{"formula": "O vacancy with added NH near the interface of amorphous SiO2 on amorphous InGaZnO4", "case": "6.4 Å into the a-InGaZnO4 from interface 1", "xc": "r2SCAN", "remark": "one site in one model; the glass itself may hold the carrier; the passivant doesn't stay bonded at the defect; a nearby site is lower; a lower state of another sort isn't counted; includes a wider rearrangement of the stack; an unsure charge correction; the same calculation in HSE06 missed its lab check", "trap energy E_T − E_V for the +6/+3 transition, with respect to the a-InGaZnO4 valence band [eV]": 0.52}